r²SCAN+U run on Mn2TiV3(PO4)6 (P1, #1) finished: hole mass (at 11° from [1−11]) = 25 m_e
r²SCAN+rVV10 run on C14H10Br2Cu2N4 (P21/c, #14) finished: hole mass (at 11° from c) = 7.2 m_e, hole mass (at 11° from the normal to the bc plane) = 38 m_e
r²SCAN+U run on Mn2ScO4 (Imma, #74) finished: hole mass (along c) = 2.2 m_e, hole mass (along b) = 4.8 m_e, hole mass (along a) = 5.8 m_e
DFT-r2SCAN run on Cu2MgCr4S8 (R-3m, #166) finished: hole mass (in the ab plane) = 3.3 m_e, hole mass (along c) = 1.7 m_e
r²SCAN+rVV10 run on C13H18N2O6 (P-1, #2) finished: hole mass (along b) = 1.2 m_e
DFT-r2SCAN run on Ca2Ti6O11N2 (Cm, #8) finished: hole mass (normal to the ab plane) = 12 m_e, hole mass (along a) = 14 m_e, hole mass (along b) = 20 m_e
r²SCAN+rVV10 run on Tl2PbI2Cl2 (I4/mmm) finished: hole mass (in the ab plane) = 0.25 m_e, hole mass (along c) = 2.6 m_e
DFT-r2SCAN run on FrBi4F13 (I-4) finished: hole mass (in the ab plane) = 9.6 m_e, hole mass (along c) = 4.1 m_e
r²SCAN+rVV10 run on C8H8O4F2 (P-1, #2) finished: hole mass (at 14° from a) = 1.5 m_e, hole mass (at 12° from c) = 8.5 m_e, hole mass (at 12° from the normal to the ac plane) = 20 m_e
r²SCAN+U+rVV10 run on LiMnI3 (C2/m) finished: hole mass (at 13° from [10−1]) = 0.83 m_e, hole mass (at 25° from the normal to the ab plane) = 3.8 m_e, hole mass (along b) = 14 m_e
r²SCAN+rVV10 run on Cs2LiCl3 (Cmcm, #63) finished: hole mass (along c) = 1.5 m_e, hole mass (along a) = 6.7 m_e, hole mass (along b) = 27 m_e
r²SCAN+rVV10 run on C26H24Cd2N6O14 (P-1, #2) finished: hole mass (along a) = 10 m_e